First-principles data

α-alumina, Ta-for-Al substitution, charge -3, spin 1/2, about C1 symmetry, nucleus: O with 3 Al at 1.80 to 2.10 Å and 1 Ta at 2.15 Å, 2.15 Å from the atom with the most spin; PBEsol on HSE06 geometries (remark: this charge is never the stable one); ¹⁷O isotropic hyperfine coupling constant: -15.0 MHz; axial component of the ¹⁷O hyperfine tensor, (A∥ − A_iso)/2: -6.76 MHz; ¹⁷O quadrupolar coupling constant C_Q: 2.62 MHz; spin-up minus spin-down electron count in the atom's Voronoi cell: 0.059 electrons
cubic yttrium oxide [Ia3̄, #206], Al-for-Y substitution, charge -1, spin 1/2, on the Y site with 6 O at a mean 2.28 Å, about C1 symmetry, nucleus: O with 4 Y at 2.22 to 2.31 Å, 4.2 Å from the atom with the most spin; PBEsol on HSE06 geometries; ¹⁷O isotropic hyperfine coupling constant: -15.9 MHz; axial component of the ¹⁷O hyperfine tensor, (A∥ − A_iso)/2: -2.94 MHz; ¹⁷O quadrupolar coupling constant C_Q: -0.96 MHz; spin-up minus spin-down electron count in the atom's Voronoi cell: 0.060 electrons
beta-gallium oxide [C2/m, #12], Ta-for-Ga substitution, charge +1, spin 1/2, on the Ga site with 6 O at a mean 2.00 Å, about Cs symmetry, nucleus: O with 3 Ga at 1.89 to 2.08 Å and 1 Ta at 2.14 Å, 2.14 Å from the atom with the most spin, mean of 2 alike; PBEsol on HSE06 geometries (remark: sensitive to the k-mesh); ¹⁷O isotropic hyperfine coupling constant: -18.7 MHz; axial component of the ¹⁷O hyperfine tensor, (A∥ − A_iso)/2: -1.44 MHz; ¹⁷O quadrupolar coupling constant C_Q: -2.22 MHz; spin-up minus spin-down electron count in the atom's Voronoi cell: 0.029 electrons
monoclinic zirconia [P2₁/c, #14], pair made of an Y-for-Zr substitution and H in an interstitial position, charge -1, spin 1/2, about C1 symmetry, nucleus: O with 4 Zr at 2.15 to 2.26 Å, 3.87 Å from the atom with the most spin; r2SCAN on HSE06 geometries (remark: this charge is never the stable one; in a test radical the isotropic part was over 25% off the all-electron value); ¹⁷O isotropic hyperfine coupling constant: -2.89 MHz; axial component of the ¹⁷O hyperfine tensor, (A∥ − A_iso)/2: -2.83 MHz
monoclinic hafnium oxide, pair made of a Sr-for-Hf substitution and the O vacancy, charge +1, spin 1/2, on the O site with 3 Hf at a mean 2.08 Å, about C1 symmetry, nucleus: O with 3 Hf at 2.05 to 2.19 Å, 2.38 Å from the atom with the most spin; hybrid DFT (HSE06) (remark: this charge is never the stable one); ¹⁷O isotropic hyperfine coupling constant: -37.8 MHz; axial component of the ¹⁷O hyperfine tensor, (A∥ − A_iso)/2: -38.2 MHz; ¹⁷O quadrupolar coupling constant C_Q: -3.60 MHz; asymmetry parameter η: 0.36; spin-up minus spin-down electron count in the atom's Voronoi cell: 0.230 electrons; site-projected net spin of s character (PAW sphere): 0.006 electrons
HfSiO4 [I41/amd], Sc on Hf's site, charge 0, spin 1/2, about C1 symmetry, nucleus: O with 1 Si at 1.65 Å and 2 Hf at 2.18 to 2.27 Å, 2.45 Å from the atom with the most spin; PBEsol on HSE06 geometries (remark: a lower, rearranged state exists); ¹⁷O isotropic hyperfine coupling constant: -17.7 MHz; axial component of the ¹⁷O hyperfine tensor, (A∥ − A_iso)/2: -28.6 MHz; ¹⁷O quadrupolar coupling constant C_Q: 2.36 MHz; spin-up minus spin-down electron count in the atom's Voronoi cell: 0.181 electrons
alpha-quartz GeO2 [P3121], Y on Ge's site, charge +2, spin 3/2, about C1 symmetry, nucleus: O with 2 Ge at 1.75 Å, 5.13 Å from the atom with the most spin; hybrid DFT (HSE06) (remark: a lower, rearranged state exists; a state with opposed spins is lower; the ground state is unsure); ¹⁷O isotropic hyperfine coupling constant: -1.58 MHz; axial component of the ¹⁷O hyperfine tensor, (A∥ − A_iso)/2: -2.47 MHz; ¹⁷O quadrupolar coupling constant C_Q: -7.23 MHz; asymmetry parameter η: 0.33; spin-up minus spin-down electron count in the atom's Voronoi cell: 0.039 electrons; site-projected net spin of s character (PAW sphere): 0.001 electrons
alpha-quartz silica, pair made of an As-for-Si substitution and a S-for-O substitution, charge 0, spin 1/2, about C1 symmetry, nucleus: O with 1 Si at 1.63 Å and 1 As at 1.75 Å, 3.2 Å from the atom with the most spin; DD-PBE0 on HSE06 geometries; ¹⁷O isotropic hyperfine coupling constant: -22.7 MHz; axial component of the ¹⁷O hyperfine tensor, (A∥ − A_iso)/2: -4.87 MHz; ¹⁷O quadrupolar coupling constant C_Q: -7.71 MHz; spin-up minus spin-down electron count in the atom's Voronoi cell: 0.022 electrons